Calculated properties

Task: estimate the r²SCAN-D4//ωB97X-D3(BJ) result for the gas-phase reaction of Co(CH2CHCH2)(CO)2 with CH3CH2I giving the oxidative-addition product Co(CH2CHCH2)(C2H5)I(CO)2 (remark: the same calculation in ωB97M-V missed its lab check on activation energies; backside and radical paths weren't searched).
Answer: enthalpy barrier at 298 K with respect to the free reactants on the singlet potential energy surface 86.4 kJ/mol

Task: estimate the PBE0-D3(BJ)//ωB97X-D3(BJ) result for the vapor-phase protonolysis of Al(CH3CH(CH3)O)(CH3)I with HI, yielding Al(CH3CH(CH3)O)I2 + CH4 (remark: the same calculation in ωB97M-V missed its lab check on activation energies).
Answer: enthalpy barrier at 298 K with respect to the free reactants on the singlet potential energy surface 9.5 kJ/mol

Q: What does CCSD(T)//ωB97X-D3(BJ) give for the gas-phase reaction GeH3I + HI → GeH2I2 + H2 (remark: the same calculation in ωB97M-V missed its lab check on activation energies; its basis overbinds saddles with such heavy atoms, so the barrier is probably too low)?
A: The enthalpy barrier at 298 K with respect to the free reactants on the singlet potential energy surface is 156.6 kJ/mol.

Q: What does r²SCAN-D4//ωB97X-D3(BJ) give for the gas-phase reaction SiH(CH3)2(OCH3) + CH3OH → SiH(CH3)(OCH3)2 + CH4 (remark: the same calculation in ωB97M-V missed its lab check on activation energies)?
A: The enthalpy barrier at 298 K with respect to the free reactants on the singlet potential energy surface is 139.5 kJ/mol.

Q: What does PBE0-D3(BJ)//ωB97X-D3(BJ) give for the ligand-exchange pathway from RuOF4 + SiH2Cl2 to RuH(O)F3 + SiHCl2F in the gas phase (remark: not checked against measurements)?
A: The enthalpy barrier at 298 K with respect to the free reactants on the singlet potential energy surface is 45.5 kJ/mol.

Q: What does ωB97M-V//ωB97X-D3(BJ) give for the gas-phase reaction WBr5 + HCOOH → W(HCOO)Br4 + HBr (remark: this method missed its lab check on activation energies; strong spin-orbit coupling is left out)?
A: The 298 K activation enthalpy for the doublet channel measured from the separated-reactant asymptote is 1.6 kJ/mol.

Task: estimate the ωB97M-V//ωB97X-D3(BJ) (ωB97X-V for some structures) result for the gas-phase abstraction W(CH3)6 + O → W(CH2)(CH3)5 + OH (remark: this method missed its lab check on activation energies).
Answer: H(TS) − H(separated reactants) at 298 K on the triplet (S = 1) surface -1.6 kJ/mol

Task: estimate the r²SCAN-D4//ωB97X-D3(BJ) result for the gas-phase ligand exchange Rh(CH2CHCH2)3 + Zn(C2H5)2 → Rh(CH2CHCH2)2(C2H5) + Zn(CH2CHCH2)(C2H5) (remark: not checked against measurements; the saddle lies below the separated products; part of the path wasn't followed, so the barrier may be higher; a lower saddle may exist).
Answer: enthalpy barrier at 298 K with respect to the free reactants on the singlet potential energy surface 32.4 kJ/mol

Q: What does PBE0-D3(BJ)//ωB97X-D3(BJ) give for the gas-phase oxidative addition Pt(CH2CHCH2)2 + HBr → PtH(CH2CHCH2)2Br (remark: the same calculation in ωB97M-V missed its lab check on activation energies)?
A: The enthalpy barrier at 298 K with respect to the free reactants on the singlet potential energy surface is 43.5 kJ/mol.

Q: What does ωB97M-V//ωB97X-D3(BJ) give for the gas-phase abstraction MoH2(EtCp)2 + H → MoH2(cyclo[C(CH2CH2)CHCHCHCH])(EtCp) + H2 (remark: this method missed its lab check on activation energies)?
A: The 298 K activation enthalpy for the doublet channel measured from the separated-reactant asymptote is 35.4 kJ/mol.

Q: What does CCSD(T)//ωB97X-D3(BJ) give for the gas-phase reaction TaHI4 + H2 → TaH2I3 + HI (remark: the same calculation in ωB97M-V missed its lab check on activation energies; the saddle lies below the separated products; its basis overbinds saddles with such heavy atoms, so the barrier is probably too low)?
A: The enthalpy barrier at 298 K with respect to the free reactants on the singlet potential energy surface is 122.1 kJ/mol.

Task: estimate the CCSD(T)//ωB97X-D3(BJ) result for the ligand-exchange pathway from AlF3 + SiCl(CH3)3 to AlClF2 + SiF(CH3)3 in the gas phase (remark: not checked against measurements).
Answer: enthalpy barrier at 298 K with respect to the free reactants on the singlet potential energy surface -14.4 kJ/mol